First-principles data

Sr2OI2 [Ibam] was studied in r2SCAN+rVV10, where its energy separation to the next conduction band at the CBM equals 1.41 eV, its minimum VB1–VB2 splitting over states near the VBM equals 0.01 eV, its lowest hole effective mass in any crystal direction equals 0.85 m_e, its hole effective mass in the heaviest direction equals 4.00 m_e, its absolute VBM offset between spin channels equals 0.00 eV and its energy separation to the next band at the valence band maximum equals 0.41 eV.
Within r²SCAN, SrTcN3 [C2/c] is found to have an energy separation to the next conduction band at the CBM of 0.20 eV, a minimum VB1–VB2 splitting over states near the VBM of 0.04 eV, a lowest hole effective mass in any crystal direction of 3.31 m_e, a hole effective mass in the heaviest direction of 5.94 m_e, an absolute VBM offset between spin channels of 0.00 eV and an energy separation to the next band at the valence band maximum of 0.20 eV.
Within r²SCAN, perovskite strontium tin oxide [#62] is found to have an energy separation to the next conduction band at the CBM of 3.16 eV, a minimum VB1–VB2 splitting over states near the VBM of 0.00 eV, a lowest hole effective mass in any crystal direction of 1.93 m_e, a hole effective mass in the heaviest direction of 2.35 m_e, an absolute VBM offset between spin channels of 0.00 eV and an energy separation to the next band at the valence band maximum of 0.00 eV.
RuSb12O20 [#197] was studied in r²SCAN, where its energy separation to the next conduction band at the CBM equals 0.23 eV, its minimum VB1–VB2 splitting over states near the VBM equals 0.00 eV, its lowest hole effective mass in any crystal direction equals 6.39 m_e, its hole effective mass in the heaviest direction equals 6.39 m_e, its absolute VBM offset between spin channels equals 0.00 eV and its energy separation to the next band at the valence band maximum equals 0.11 eV.
InAlO3 [#194] was studied in r2SCAN+rVV10, where its energy separation to the next conduction band at the CBM equals 1.78 eV, its minimum VB1–VB2 splitting over states near the VBM equals 0.12 eV, its lowest hole effective mass in any crystal direction equals 1.19 m_e, its hole effective mass in the heaviest direction equals 3.06 m_e, its absolute VBM offset between spin channels equals 0.00 eV and its energy separation to the next band at the valence band maximum equals 0.53 eV.
KSnO2 [#14] was studied in r2SCAN+rVV10, where its energy separation to the next conduction band at the CBM equals 0.39 eV, its minimum VB1–VB2 splitting over states near the VBM equals 0.00 eV, its lowest hole effective mass in any crystal direction equals 1.53 m_e, its hole effective mass in the heaviest direction equals 9.27 m_e, its absolute VBM offset between spin channels equals 0.00 eV and its energy separation to the next band at the valence band maximum equals 0.10 eV.
zinc-blende GeSi was studied in r²SCAN, where its energy separation to the next conduction band at the CBM equals 0.74 eV, its minimum VB1–VB2 splitting over states near the VBM equals 0.00 eV, its lowest hole effective mass in any crystal direction equals 0.26 m_e, its hole effective mass in the heaviest direction equals 0.26 m_e, its absolute VBM offset between spin channels equals 0.00 eV and its energy separation to the next band at the valence band maximum equals 0.00 eV.
Na3Mg2SbO6 [#12] was studied in r2SCAN+rVV10, where its energy separation to the next conduction band at the CBM equals 3.93 eV, its minimum VB1–VB2 splitting over states near the VBM equals 0.01 eV, its lowest hole effective mass in any crystal direction equals 4.08 m_e, its hole effective mass in the heaviest direction equals 8.58 m_e, its absolute VBM offset between spin channels equals 0.00 eV and its energy separation to the next band at the valence band maximum equals 0.25 eV.
ScInF6 [R-3] was studied in r2SCAN+rVV10, where its energy separation to the next conduction band at the CBM equals 1.15 eV, its minimum VB1–VB2 splitting over states near the VBM equals 0.00 eV, its lowest hole effective mass in any crystal direction equals 9.46 m_e, its hole effective mass in the heaviest direction equals 10.84 m_e, its absolute VBM offset between spin channels equals 0.00 eV and its energy separation to the next band at the valence band maximum equals 0.07 eV.
SrSiO3 (strontium metasilicate) [#221] was studied in r²SCAN, where its energy separation to the next conduction band at the CBM equals 2.66 eV, its minimum VB1–VB2 splitting over states near the VBM equals 0.00 eV, its lowest hole effective mass in any crystal direction equals 1.58 m_e, its hole effective mass in the heaviest direction equals 1.58 m_e, its absolute VBM offset between spin channels equals 0.00 eV and its energy separation to the next band at the valence band maximum equals 0.00 eV.
Within r²SCAN, BaWN3 [P21/c] is found to have an energy separation to the next conduction band at the CBM of 0.44 eV, a minimum VB1–VB2 splitting over states near the VBM of 0.00 eV, a lowest hole effective mass in any crystal direction of 0.63 m_e, a hole effective mass in the heaviest direction of 4.62 m_e, an absolute VBM offset between spin channels of 0.00 eV and an energy separation to the next band at the valence band maximum of 0.14 eV.
MgHg2Te3 [Cc] was studied in r2SCAN+rVV10, where its energy separation to the next conduction band at the CBM equals 0.93 eV, its minimum VB1–VB2 splitting over states near the VBM equals 0.00 eV, its lowest hole effective mass in any crystal direction equals 0.52 m_e, its hole effective mass in the heaviest direction equals 0.73 m_e, its absolute VBM offset between spin channels equals 0.00 eV and its energy separation to the next band at the valence band maximum equals 0.01 eV.